First-principles data

compound  method  remark  result
interface between PdGe and Ga2AsSb(001)  r²SCAN with HSE06 band edges  this method failed a lab check: a barrier's change between two contacts on one III–V crystal; this method failed a lab check: a barrier's change between two nitrides or other such compounds on Si or Ge  electron barrier 0.22 eV; hole barrier 0.19 eV
interface between MoRh3 and β-Ga2O3(100)  r²SCAN  -  interface energy 2.42 J/m²
interface between FeGe and AlN(10-10)  r²SCAN with HSE06 band edges  this method failed its lab check  electron barrier 2.50 eV; hole barrier 3.11 eV
film of PbF2(110) on RbBr(110)  r²SCAN+rVV10 with HSE06 band edges  -  valence offset (film less substrate) -0.71 eV
Co2Si on H-terminated diamond(110)  r²SCAN  -  interface energy 1.15 J/m²
Pb(001) on B-ended Mo2B(001) (CuAl2 structure)  r²SCAN+rVV10  -  work of separation 1.54 J/m²; contact angle 0 degrees; spacing 1.87 Å
ZnGa2Te4(100)/ZrOS(100) interface  r²SCAN+rVV10  -  work of separation 1.27 J/m²; shortest distance across 2.27 Å; interface dipole 0.22 eV
InAs/In0.8125Al0.1875As on InAs(110)  HSE06 + spin-orbit coupling  -  electron barrier from the first layer into the second 0.178 eV; hole barrier from the first layer into the second 0.059 eV; calculated first layer's gap 0.300 eV; calculated second layer's gap 0.537 eV
La0.5Bi0.5Sc0.25In0.75O3/BiSc0.25In0.75O3, pseudomorphic on La0.5Bi0.5Sc0.25In0.75O3(001)  a dielectric-dependent hybrid + spin-orbit coupling  -  hole barrier from the first layer into the second -0.028 eV; calculated first layer's gap 3.959 eV; calculated second layer's gap 3.587 eV
ThTe(110)/cubic BN(110) interface  r²SCAN+rVV10  -  shortest distance across 2.35 Å; interface dipole -1.99 eV
film of GeSe(001) on Ag2O3(010)  r²SCAN+rVV10 with HSE06 band edges  -  valence offset (film less substrate) 1.30 eV; conduction offset (film less substrate) 0.93 eV
PbSn0.25Ti0.75O3/AgNbO3 on AgNbO3(001)  a dielectric-dependent hybrid + spin-orbit coupling  this method failed a lab check: barrier for electrons  electron barrier from the first layer into the second -0.462 eV
PbBr2(001)/Bi2O2S(021) interface  r²SCAN+rVV10  -  work of separation 0.32 J/m²; shortest distance across 2.26 Å; interface dipole 0.64 eV
interface between ZrNi and diamond(111)  r²SCAN  -  interface energy 2.88 J/m²
Nb5Ge3(101)/Cr2AlC(0001) interface  r²SCAN+rVV10  -  work of separation 4.70 J/m²; shortest distance across 2.46 Å; contact potential -0.65 eV
P63/mmc Ta2AlC(0001) on P-1 In4Sn3O12(001)  r²SCAN+rVV10  -  shortest distance across 1.85 Å; interface dipole 0.35 eV